1. Mg (space group Fm-3m), (311) surface, 9.5 Å film: GGA-PBEsol surface energy per unit area 0.8 J/m^2 [experimental value: Mg (P63/mmc): mean surface energy = 0.79 J/m²]
2. AgCrTe2 (space group P-3m1), (11-20) surface, 6.3 Å film: GGA-PBEsol theoretical energy gap 0.0 eV
3. ReW$_2$ (space group No. 69): GGA-PBE theoretical energy gap 0.0 eV
4. wurtzite CdTe (space group P63mc), (11-20) surface, 6.9 Å film: SCAN (remark: doubtful: it includes the strain energy of another functional's geometry) surface energy per unit area 0.3 J/m^2
5. S$_2$Se$_2$TiZr (space group No. 156), As-on-S substitution (As$_{S}$) (next to 3 Ti), 1 in 8: MACE-MPA-0+D3(BJ) (machine-learned potential) substitutional energy 1.8 eV
6. mercury selenide, (110)-oriented film, about 9 Å thick: HSE06 theoretical energy gap 1.3 eV
7. Cd$_4$HgTe$_5$ (space group No. 44): Stillinger-Weber (force field) G$_{VRH}$ 18.73 GPa, E$_{Hill}$ 49.00 GPa, isotropic Poisson ratio (VRH) 0.308, longitudinal wave speed c$_L$ in a polycrystal 3.273 km s⁻¹, transverse acoustic velocity v$_T$ in polycrystalline form 1.723 km s⁻¹, Debye temperature (elastic) 177.2 K
8. (11-20) NaPSn surface (space group No. 186), 9.8 Å film: GGA-PBEsol VBM depth below vacuum 3.8 eV